Calculated properties

Hf2SnO5 (space group Amm2)
functional: HSE06
calculated least direct gap: 3.61 eV

NiCdO2 (space group Fd-3m, #227)
functional: r2SCAN+U
calculated least direct gap: 0.96 eV

Na3SH3Se2 (space group Cm, #8)
functional: HSE06
calculated least direct gap: 3.84 eV

ZnNa2K2P2 (space group R-3m, #166)
functional: HSE06
calculated least direct gap: 1.60 eV

rutile ZnF2 (space group P4_2/mnm, #136)
functional: HSE06
calculated least direct gap: 6.18 eV
lab value: band gap = 7.0 eV

Sr3Ca2Au2O8 (space group Fmmm)
functional: HSE06
calculated least direct gap: 3.00 eV

Be5Te3Se2 (space group I-4m2)
functional: HSE06
calculated least direct gap: 2.67 eV
calculated band gap with spin-orbit coupling: 2.33 eV

Ra2P2Se6 (space group P21/c)
functional: r2SCAN+rVV10
calculated least direct gap: 2.58 eV

ZnSe7 (space group C2)
functional: r2SCAN+rVV10
calculated least direct gap: 1.67 eV

Ba3SiO (space group P6_3/m, #176)
functional: HSE06
calculated least direct gap: 1.14 eV
density: 4.90 g/cm³

LiScS2 (space group I41/amd)
functional: HSE06
calculated least direct gap: 2.29 eV

Al6B19O30N5 (space group R3m, #160)
functional: HSE06
calculated least direct gap: 8.75 eV

SnBrF (space group Cmcm, #63)
functional: HSE06
calculated least direct gap: 2.79 eV

Si4O7S (space group R3m, #160)
functional: HSE06
calculated least direct gap: 6.14 eV

TlH3S2 (space group Pmma, #51)
functional: r2SCAN+rVV10
calculated least direct gap: 2.26 eV

Zr2HgN2Se2 (space group P-3m1, #164)
functional: r2SCAN
calculated least direct gap: 0.84 eV

YTiO3Cl (space group C2/m)
functional: PBEsol
calculated least direct gap: 3.32 eV

FeBiO4 (space group Cmmm, #65)
functional: HSE06
calculated least direct gap: 1.47 eV

ZrBa2S4 (space group Cmce, #64)
functional: HSE06
calculated least direct gap: 1.52 eV

KAgBeF4 (space group I-4)
functional: HSE06
calculated least direct gap: 5.10 eV

WSBr4 (space group I4, #79)
functional: HSE06
calculated least direct gap: 2.31 eV

CaTl4F6 (space group R-3c, #167)
functional: HSE06
calculated least direct gap: 4.34 eV
calculated band gap with spin-orbit coupling: 4.11 eV

ThVN3 (space group Ima2)
functional: HSE06
calculated least direct gap: 2.12 eV

PbK2I2F2 (space group I4/mmm, #139)
functional: HSE06
calculated least direct gap: 3.92 eV